r²SCAN+rVV10 gives Ti2HfMoSe8 (Cm) a Hf-site bond length averaged over the 6 nearest neighbours of 2.640 angstrom.
r²SCAN+D3(BJ) gives ZrHfSe<sub>4</sub> (P2/m, monoclinic) a Hf-site bond length averaged over the 6 nearest neighbours of 2.664 angstrom.
r²SCAN+D3(BJ) predicts that Sn<sub>2</sub>HfS<sub>4</sub>Se<sub>2</sub> (C2/m, monoclinic) has a Hf-site bond length averaged over the 6 nearest neighbours of 2.634 angstrom.
r2SCAN predicts that La2Hf2O7 (P21) has a Hf-site bond length averaged over the 6 nearest neighbours of 2.089 angstrom.
HSE06+D3 predicts that HfGe<sub>2</sub>SSe<sub>5</sub> (Cm, monoclinic) has a Hf-site bond length averaged over the 6 nearest neighbours of 2.654 angstrom.
r²SCAN+D3(BJ) predicts that VHfSe<sub>3</sub>Te (Pm, monoclinic) has a Hf-site bond length averaged over the 6 nearest neighbours of 2.705 angstrom.